First-principles data

According to r2SCAN+rVV10, interstitial Ar in zinc-blende GaSb (F-43m) has a Q_Bader(Ar), q = 0 of -0.18 e.